Computed values

crystal	space group	method	near-Fermi-level density of states (DOS, window half-width ≈ 0.4 eV) [states/eV per atom]	spin polarization near the Fermi level [%]	highest spin magnetic moment among all atomic sites [Bohr magnetons]
TiMnTe4	P-3m1, #164	r2SCAN meta-GGA	0.461	44.15	3.626